Simulation summary

Q: What does HISS give for H₄NI phase III?
A: The effective mass of electrons is 0.31 m₀.

Task: estimate the r²SCAN+D3(BJ) result for a sheet of SnPt2Se6 in P-31m (1 layer).
Answer: effective mass of electrons 0.61 m₀